HfCoNiSi2 (space group I-4m2), neutral Si-on-Co antisite, 25-atom cell by r2SCAN => DOS near EF (about ±0.4 eV) 0.376 states/eV per atom, DOS spin polarization near EF -13.36 %, maximum spin magnetic moment on a single atom 0.809 μB
PbSnTe₂ (space group R3̄m), neutral tin-on-lead antisite defect, 28-atom cell by HSE06 => calculated largest spacing between adjacent energy levels near the Fermi level 0.672 eV, calculated occupied-unoccupied gap 0.672 eV
Bi₂SSe₂ (space group R3̄m) by PBE+D3 => atomic volume 28.1 Å3/atom
AgTlSe₂(112̄0) surface (space group R3m), 6.5 Å film by PBEsol => E_surf 0.28 J/m^2
ZrSn₃S₈ (space group R3̄m) by PBE => length of lattice vector a 7.454 Å, lattice parameter c 18.21 Å
AlBN₂ (space group Cm) by HSE06@PBE => calculated minimum vertical band gap 4.158 eV
CdI2-type MgBr₂, sheet, 4 layers by HSE06@PBE => calculated bandgap energy 5.73 eV; vs expt.: bulk MgBr2 (P-3m1): band gap 8.2 eV
Al₂O₃(112̄0) surface (space group R3m), 9.0 Å film by PBEsol => electron affinity χ 3.40 eV; vs expt.: Al2O3 (phase not stated): electron affinity 1.92 eV